At the r2SCAN meta-GGA level, the Σ41 (540)[001] symmetric tilt grain boundary in fcc Ir (remark: not checked against measurements; the work of separation may be too high; may not be converged) shows a separation work of 4.87 J m⁻².
According to RPBE, the (111)-oriented Al3Sc–Cl–Al3Sc sandwich with AuCu3-type leads and 8.1 interlayer atoms per nm² (order bottom → top, close-packed rows parallel, leads in twin relation) (remark: the same calculation in r2SCAN missed its lab check; an idealized interface; the parted faces rebuild; a small or negative work is unsure; a lower structure may exist) has a lowest work of separation over all cuts of -0.08 J m⁻².